[r²SCAN] graţianite (Bi2MnS4): atomic volume = 24.0 Å³/atom
[r2SCAN+rVV10] ScNiBC [#129]: atomic volume = 10.6 Å³/atom